## WMo2STeSe4 (Cm)
rev-vdW-DF2 results
ΔH_mix relative to WMo₂SSe₅ (Cm) and WMo₂STe₅ (Cm): 6.851 meV/atom

## WMo₂STe₃Se₂ (Cm)
LDA results
remark: doubtful: it includes the strain energy of another functional's geometry
ΔH_mix relative to WMo₂SSe₅ (Cm) and WMo₂STe₅ (Cm): 5.761 meV/atom